Calculations on Rh2InP (Pmmn) with r2SCAN yield a bulk modulus B0 of 158 GPa.

With r2SCAN, we obtain for Sn2CuPd4Sr (R-3m, #166) a bulk modulus B0 of 82 GPa.